First-principles data

r2SCAN+rVV10 gives NF₃ on anatase TiO₂(101) with a fluorinated surface of 5.2 terminal F and 5.2 bridging F per nm² (molecular adsorbate, areal density 0.86 nm⁻²) a deformation energy of the surface of 0.00 eV, a deformation energy of the adsorbate of 0.00 eV, an interaction energy of the deformed adsorbate and surface of -0.24 eV, a nonlocal dispersion term of the adsorption energy of -0.16 eV, a zero-point energy change on adsorption of 0.02 eV and a highest harmonic wavenumber of the adsorbate of 1050 cm-1.
RPBE + harmonic transition-state theory on rescaled rev-vdW-DF2 geometries and vibrations gives outward diffusion of O at the Ru(10-11) surface (the most weakly bound atom of an adsorbed layer of 10.6 O atoms/nm² (7 per cell), with the others left on the surface, from its most stable site up to 2.15 Å deep to that on the surface) (remark: not checked against measurements; a host atom moved far off its site) a log10 of the rate constant in s⁻¹ (200 °C) of 9.7, a log10 of the rate constant in s⁻¹ (300 °C) of 10.3 and a log10 of the rate constant in s⁻¹ (400 °C) of 10.7.
harmonic transition-state theory on RPBE//rev-vdW-DF2 predicts that bond scission SiHCl₃* → SiCl₃* + H* on Ru/Si-terminated CsCl-structure RuSi(110) bearing 6.2 coadsorbed CO per nm² (slab area 0.97 × 10⁻¹⁴ cm² per cell) (remark: DFT didn't follow the whole path; may be too fast, as any rise to the separated fragments isn't counted) has a log10 of the reaction probability per collision from the gas (300 °C, if the layer doesn't block it) of -15.8.
PBE0-D3(BJ)//ωB97X-D3(BJ) gives the gas-phase dissociative ionization e⁻ + La(NH2)(NEtMe)2 → La(NEtMe)2 + NH2⁺ + 2 e⁻ (remark: not checked against measurements) a thermochemical threshold energy at 0 K of 14.98 eV.
LC-ωPBE-D3(BJ)/SMD//B3LYP-D4 gives the aqueous oxidation of the Si-Si bond of SiF3-SiH3 (a cluster model of silicon) by H2O2 with HCl (3 further explicit waters, etchant at 1 mol/L, its parts already together, multistep oxidation) (remark: this method missed its lab check) a Gibbs energy barrier at 25 °C (largest rise from the reactants or any minimum reached first) of 76.2 kJ/mol and a log10 of the Eyring rate per bond in s⁻¹ (25 °C, 1 mol/L of preassociated etchant) of -0.6.
r2SCAN+rVV10 predicts that the band of the bend of OH bonded to Si (5 modes per cell) at the reacting site after the step O-H* + MoO2Cl2 → O-MoO2Cl* + HCl on 4H-SiC(0001) surface with each topmost Si atom terminated by one OH group (computational cell 1.0 nm² in area) (remark: an idealized termination; the product may have lower forms) has a harmonic wavenumber of the band's lowest mode of 927 cm-1, a harmonic wavenumber of the band's highest mode of 1000 cm-1, a harmonic wavenumber (as seen by a field normal to the surface) of 993 cm-1 and a harmonic wavenumber (as seen by a field parallel to the surface) of 980 cm-1.
HSE06 ΔSCF on r2SCAN+rVV10 geometries predicts that a Cl atom (bonded to Al of the surface; accepting an H bond from N) of reacted BCl3 (split into BCl2F (with F from the slab, with no bond to the surface) and Cl (on Al)) on AlN(10-10), with one F on each top Al and one H on each top N (coverage 1.08 per nm²) (remark: its lab check passed, but had no case like this; other products may be lower) has a core-level Cl 2p3/2 binding energy (from the vacuum level of the adsorbate-free surface, calibrated to one measured line) of 205.12 eV.
HISS predicts that the nitrogen-silicon pair (N(O)–Si(Ga)) in InGaZnO₄ (P2/m, #10) (ordered cation arrangement, at the O site with 2 Ga and 2 Zn nearest neighbours, mean distance 2.03 Å, net magnetization 0 μB in charge state +2 and 1 μB in charge state +1, metastable structure in charge state +2) (remark: this method missed its lab check) has a transition level above valence band (+2/+1) of 0.44 eV and a transition level below conduction band (+2/+1) of 3.60 eV.
HSE06 gives the calcium-hydrogen pair (Ca(Hf)–Hᵢ) in monoclinic HfO₂ (P2₁/c, #14) (spin state with total moment 1 μB for defect charge 0 and 0 μB for defect charge -1) (remark: one charge is never the lowest (negative U); such energies were too low in their lab check) a vertical emission energy if radiative (electron capture at charge 0) of 3.48 eV.
B3LYP-D4/C-PCM predicts that the second intermediate in the aqueous cleavage of the Si-Si bond of SiH-Si at a corner of a ten-atom cage cut from silicon and capped with H, as on a (111) face (a cluster model of silicon) by OH⁻ (3 further explicit waters, etchant at 1 mol/L, associative path; at this point: with the bond broken and a new group on the center) has a Si-Si distance (bond to the leaving group) of 2.933 Å, a Si-O distance (new bond) of 1.739 Å and an angle between the new bond and the bond to the leaving group of 173 degrees.
RPBE on rescaled r2SCAN geometries predicts that Cl at a vacancy trap on the Si sublattice of IrSi (Pnma, #62) (remark: not checked against measurements; the small cell strains the interstitial, raising its energy) has a log10 of the vacancies per host atom needed to trap half of the Cl (100 °C) of -57.1, a log10 of the vacancies per host atom needed to trap half of the Cl (400 °C) of -31.8 and a log10 of the vacancies per host atom needed to trap half of the Cl (800 °C) of -20.1.
ωB97M-V/SMD//B3LYP-D4 gives the silicon nitride wet-etch step in which aqueous HF with HCl breaks the Si-N bond of the model cluster Si(NH₂)F₂-N(SiH₃)₂ (microsolvated by 3 additional H2O, c(preassociated etchant) = 1 mol/L, associative path) (remark: this method missed its lab check; a structure keeps a stray imaginary mode; probably overstates the barrier, as another protonated group would leave first; ωB97M-V's Si-N barriers are far below those from measured etch rates) a Gibbs energy barrier at 25 °C (largest rise from the reactants or any minimum reached first) of 34.5 kJ/mol and a log10 of the Eyring rate per bond in s⁻¹ (25 °C, 1 mol/L of preassociated etchant) of 6.7.